Simulation summary

| Formula | Case | Functional | Remark | Result |
|---|---|---|---|---|
| P on Si's site near the interface of SiO2 on Si(001) | z = 3.7 Å into Si, with z = 0 at interface 1 | HISS | one site in one model; shallow levels aren't counted | stable charge across the gap of Si 1 e |
| the gas-phase reaction [MnBr2]2 → 2 MnBr2 | - | a collision-limit estimate on PBE0-D3(BJ) | not checked against measurements; a ground state's spin is unsure | log10 of an upper bound on the high-pressure rate constant in s⁻¹ (200 °C) 2.4; log10 of an upper bound on the high-pressure rate constant in s⁻¹ (300 °C) 5.2; log10 of an upper bound on the high-pressure rate constant in s⁻¹ (400 °C) 7.1 |
| clean Pt(111) | ordered monolayer of the thiol C12H10S (R-SH → RS* + ½ H2, R = biphenyl-4-yl), molecules packed at 4.28 per nm², 2 to a cell | optB88-vdW on rev-vdW-DF2 geometries | not checked against measurements | reaction energy per molecule (from the uncoated surface and the gas, negative if favourable) -2.18 eV |
| H interstitial in amorphous In-Ga-Zn-O (In:Ga:Zn = 1:3:2) | 168-atom supercell, sample 7, EF at the CBM, referenced to ½H₂ | r2SCAN | a learned potential made the glass; the activation energy is too high, to judge by measurements | lowest formation energy plus long-range migration barrier (charge +1) 0.36 eV |